DFT results

r²SCAN run on Ag2Ta2Se5S (#8) finished: average DOS within approximately ±0.2 eV of the Fermi level = 0.027 states/eV per atom
revTPSS run on Zr5Te4 (I4/m) finished: average DOS within approximately ±0.2 eV of the Fermi level = 0.619 states/eV per atom
r²SCAN run on Ti2TaIr (#123) finished: average DOS within approximately ±0.2 eV of the Fermi level = 0.797 states/eV per atom, avg. Fermi velocity vF = 3.845 10⁵ m/s, energy difference ΔE with respect to the Ama2 phase = 58.50 meV/atom
rev-vdW-DF2 run on PtZrSe3Te (#6), +1.5% strain applied along the [001] axis finished: average DOS within approximately ±0.2 eV of the Fermi level = 0.232 states/eV per atom, energy relative to the unstrained structure = 1.195 meV/atom, axial stress under uniaxial loading (tensile positive) = 1.098 GPa